{"formula": "cobalt silicide CoSi", "sg": "P213", "case": "free-standing (100) slab, 0.66 nm thick,, 12 layers of atoms, each face ending in cobalt and silicon, cut 1.32 Å above the Co/Si layer beneath", "xc": "r2SCAN", "remark": "magnetic here, unlike the bulk, perhaps spuriously; functionals differ widely on its moments", "maximum atomic magnetic moment [μB]": 1.31, "minimum atomic magnetic moment m_min (negative when opposite to the largest moment) [μB]": -0.03, "sum of local magnetic moments per 12-atom cell [μB]": 5.20}
{"formula": "Ni-Al compound NiAl", "sg": "Pm-3m", "case": "suspended 0.61 nm diameter [110]-oriented nanowire, 10 atoms per unit cell, composition Al5Ni5", "xc": "RPBE on rescaled r2SCAN geometries", "remark": "functionals differ widely on its moments; its moments gain little, and may vanish with more k-points", "maximum atomic magnetic moment [μB]": 0.00}
{"formula": "Ru-Al compound RuAl", "sg": "Pm-3m", "case": "suspended 0.57 nm diameter [111]-oriented nanowire, 10 atoms per unit cell, composition Al5Ru5", "xc": "RPBE on rescaled r2SCAN geometries", "maximum atomic magnetic moment [μB]": 0.77, "minimum atomic magnetic moment m_min (negative when opposite to the largest moment) [μB]": -0.02, "sum of local magnetic moments per 10-atom cell [μB]": 1.62}
{"formula": "Ru", "sg": "P63/mmc", "case": "free-standing (10-10) slab, 3.05 nm thick,, slab of 26 atomic layers cleaved to leave Ru 0.78 Å above the underlying plane on each face", "xc": "r2SCAN", "remark": "magnetic here, unlike the bulk, perhaps spuriously; functionals differ widely on its moments", "maximum atomic magnetic moment [μB]": 0.44, "minimum atomic magnetic moment m_min (negative when opposite to the largest moment) [μB]": -0.02, "sum of local magnetic moments per 26-atom cell [μB]": 0.96}
{"formula": "TiN", "sg": "Fm-3m", "case": "free-standing 0.61 nm thick (111) film, 5 atomic layers, both faces Ti-terminated", "xc": "r2SCAN", "remark": "magnetic here, unlike the bulk, perhaps spuriously", "maximum atomic magnetic moment [μB]": 0.82, "minimum atomic magnetic moment m_min (negative when opposite to the largest moment) [μB]": -0.17, "sum of local magnetic moments per 5-atom cell [μB]": 1.47}
{"formula": "Rh", "sg": "Fm-3m", "case": "free-standing (111) slab, 1.76 nm thick,, slab of 8 atomic layers, ordered N adlayer (8 atoms/nm²) on the top surface", "xc": "RPBE on rescaled r2SCAN geometries", "remark": "functionals differ widely on its moments", "maximum atomic magnetic moment [μB]": 0.00}
{"formula": "Nb", "sg": "Im-3m", "case": "suspended 0.83 nm diameter [110]-oriented nanowire, 14 atoms in one repeat length", "xc": "PBEsol on rescaled r2SCAN geometries", "remark": "functionals differ widely on its moments", "maximum atomic magnetic moment [μB]": 0.08, "minimum atomic magnetic moment m_min (negative when opposite to the largest moment) [μB]": -0.02, "sum of local magnetic moments per 14-atom cell [μB]": 0.38}
{"formula": "Os", "sg": "P63/mmc", "case": "free-standing 3.09 nm thick (10-10) film, 26 atomic layers, both faces Os-terminated and cut 0.79 Å above the next layer", "xc": "PBEsol on rescaled r2SCAN geometries", "remark": "functionals differ widely on its moments", "maximum atomic magnetic moment [μB]": 0.00}